compound	symmetry	case	theory	result
In₂PtPdLa₂N₂	P2₁/m	-	r2SCAN	density 8.810 g/cm³; mean distance to the nearest neighbour 2.363 Å; lattice constant a 7.872 Å; lattice constant b 3.938 Å; lattice constant c 10.18 Å; β of the conventional cell 90.10 °
ZnUBa₂O₆	Fm3̄m	+1.5% biaxial strain in the (001) plane	r2SCAN	density 7.455 g/cm³; mean distance to the nearest neighbour 2.252 Å; shortest distance from Zn to its first shell of neighbours 2.054 Å; longest distance from Zn to its first shell of neighbours 2.176 Å; strain normal to the (001) plane -1.588 %
Zn6SSe2Te3	Pmm2	-	PBEsol	density 5.453 g/cm³; mean distance to the nearest neighbour 2.465 Å; lattice constant a 4.119 Å; lattice constant b 12.35 Å; lattice constant c 5.774 Å; mean distance from the Zn site to its 4 nearest neighbours 2.518 Å
PtSnVTe₆	Cm	-	r2SCAN	density 7.238 g/cm³; mean distance to the nearest neighbour 2.743 Å; lattice constant a 14.02 Å; lattice constant b 3.980 Å; lattice constant c 9.434 Å; β of the conventional cell 99.71 °
WVS₃Se	R3m	-	rev-vdW-DF2	density 6.260 g/cm³; mean distance to the nearest neighbour 2.403 Å; lattice constant a 3.201 Å; lattice constant c 36.77 Å; mean distance from the V site to its 6 nearest neighbours 2.411 Å
MnBeSe₂	I4̄2d	-	r2SCAN	density 4.439 g/cm³; mean distance to the nearest neighbour 2.321 Å; lattice constant a 5.586 Å; lattice constant c 10.64 Å; mean distance from the Se site to its 4 nearest neighbours 2.389 Å
In₂RhHf₆	P6̄2m	-	r2SCAN	density 12.26 g/cm³; mean distance to the nearest neighbour 2.848 Å; lattice constant a 8.063 Å; lattice constant c 3.376 Å; mean distance from the In site to its 9 nearest neighbours 3.027 Å
Pt2CuZn	Fm-3m	-	PBEsol	density 15.94 g/cm³; mean distance to the nearest neighbour 2.599 Å; lattice constant a 6.003 Å; shortest distance from Pt to another atom 2.599 Å